Simulation summary

With PET-OMat-S (machine-learned potential), we obtain for Au4VHf(110) surface (space group P4/mmm) (4.9 Å thin film) a surface energy per unit area of 1.06 J m⁻². Calculations on a neutral Al vacancy (site 1 of 4) in Ga3Al4As7 (space group Cm) (28-atom cell) with r2SCAN+D3(BJ)-ATM (remark: doubtful: the moment doesn't fit the electron count, so bands are partly filled on this k-mesh) yield a net spin magnetization integrated over the cell of 1.145 μB and a highest spin moment of any atom of 0.217 μB. With PBEsol+DMFT, we obtain for In_Al (next to 6 Al, 3 Co, 2 Ni and 3 Rh) in Al3NiCoRh (space group P3m1) (doped with 16.7% indium) a largest paramagnetic-state d-shell local moment at long times of 0.482 μB and an instantaneous d-shell moment (maximum over sites) of 1.387 μB. With HSE06 hybrid DFT, we obtain for Ga2MnTiY2B (space group Cm) a calculated band gap of 0.00 eV. Calculations on neutral Pt_Mg in Pt2WMg (space group P4/mmm) (32-atom supercell, referenced to the pure elements) with rVV10 (remark: doubtful: it includes the strain energy of another functional's geometry) yield a formation energy of 0.13 eV. Calculations on ordered LaSe0.8S0.2(100) surface (space group I4/mmm) (8.5 Å thin film) with r2SCAN meta-GGA (remark: doubtful) yield an electronic DOS in a window of about ±0.2 eV centered on the Fermi energy of 0.689 states/eV per atom. With HISS, we obtain for NpS2 (space group P4/nmm) a highest spin moment of any atom of 3.603 μB. Calculations on BaSiF6(110) surface (space group Fm-3m) (9.0 Å thin film) with r2SCAN meta-GGA yield a calculated minimum direct band gap of 5.752 eV. Calculations on Al3AgAsPTe2 (space group I212121) with HISS yield a calculated band gap of 1.61 eV. With HSE06 hybrid DFT, we obtain for Mo2ZrB4(100) surface (space group Immm) (7.8 Å thin film) (remark: doubtful: it includes the strain energy of another functional's geometry) a surface energy per unit area of 3.33 J m⁻². Calculations on neutral V_Cl (site 2 of 3) in InLa4Cl5 (space group C2/m) (30-atom supercell, referenced to the pure elements) with r2SCAN meta-GGA yield a formation energy of 4.57 eV. Calculations on Ti4SiC2Sb(11-20) surface (space group P-6m2) (4.7 Å thin film) with optPBE-vdW yield a calculated band gap of 0.00 eV. With DFT (PBEsol), we obtain for HfZr3Pd2 (space group P4mm) an electronic DOS in a window of about ±0.4 eV centered on the Fermi energy of 0.698 states/eV per atom. Calculations on SnCsF3 (space group Pnma) with PET-MAD-S 1.6 (machine-learned potential) yield a shear modulus (VRH average) of 9.10 GPa, a Hill-averaged Young's modulus of 23.59 GPa, a ν (Hill average) of 0.296, a longitudinal sound velocity v_l (polycrystalline) of 2.601 km/s, a transverse sound velocity v_t of the polycrystalline aggregate of 1.399 km/s and a Debye temperature derived from elastic moduli of 165.8 K. Calculations on D019 Co3Mo(0001) surface (space group P63/mmc) (4.0 Å thin film) with DFT (PBEsol) yield a calculated band gap of 0.00 eV. Calculations on Cd_In in In2Zn (space group Fm-3m) (substitution level 1/16) with optPBE-vdW (remark: doubtful: it includes the strain energy of another functional's geometry) yield a substitution energy E_sub of -0.07 eV.